DFT results

r2SCAN+D3(BJ) gives monoclinic POFCl2 [P2_1/c] a mean atomic volume of 21.1 Å3/atom.
WC gives triclinic Ti5Ta [P-1] a DOS near EF (about ±0.2 eV) of 1.561 states/eV per atom.
TPSS predicts that half-Heusler MgPtSb [F-43m] has a calculated band gap of 0.00 eV.
HSE06 gives rhombohedral ordered Mg0.5Cd0.25Zn0.25S [R3m] a ΔEf of -1.21 eV per atom.